Calculated properties

At the r2SCAN meta-GGA level, Li4RhAlGe2 in P-4m2, No. 115 shows a formation energy per atom of -0.42 eV per atom.